Calculated properties

Crystal & Space group & Case & Functional & Remark & Result & experiment \\
\hline
hafnium platinum telluride (Hf$_2$PtTe$_6$) & P$\bar{3}$m1, No. 164 & - & optB88-vdW & without LO-TO splitting & highest zone-center phonon 185 cm-1 & - \\
Cu$_3$NbSeTe$_3$ & R3m, No. 160 & - & PET-OMAD-S (machine-learned potential) & - & shear modulus (Hill average) 20.07 GPa; Young's modulus (Hill average) 50.59 GPa; elastic constant C11 68.64 GPa; elastic constant C12 25.21 GPa; elastic constant C13 20.80 GPa; elastic constant C33 50.28 GPa & - \\
In$_5$AlAs$_3$Bi$_3$ & P3m1, No. 156 & - & HSEsol & - & calculated band gap 0.00 eV & - \\
tin silicide (SnSi$_5$) & Imm2, No. 44 & - & HSE03 & - & calculated band gap 0.69 eV & - \\
Zn$_2$GeO$_4$ & Cmmm, No. 65 & - & DFT-PBEsol & - & calculated smallest direct gap 1.208 eV & Zn2GeO4 (willemite, R-3): band gap = 4.6 eV \\
WMoVCrC2 & P4mm, tetragonal & - & HSEsol & - & bulk modulus 351 GPa & - \\
TiZrCGe & P$\bar{6}$m2, No. 187 & - & HSE12s & - & calculated band gap 0.00 eV & - \\
zirconium cobalt silicide (Zr$_2$CoSi$_2$) & C2/m, No. 12 & +1.6% uniaxial strain along [010] & DFT (LDA) & - & density of states within about 0.2 eV of the Fermi level 0.722 states/eV per atom & - \\